{"formula": "Bi2MnTe4", "sg": "No. 166", "xc": "r2SCAN+rVV10", "bulk modulus B_0 [GPa]": 32}
{"formula": "CsHgClF2", "sg": "I4/mcm", "xc": "r²SCAN", "E_form [eV/atom]": -1.88}
{"formula": "SrAuAl2Si", "sg": "No. 107", "xc": "r²SCAN", "E_form [eV/atom]": -0.60}
{"formula": "Sc2IrPt3Ga2", "sg": "Pn-3m", "xc": "PBE", "mean atomic volume [A^3/atom]": 16.2}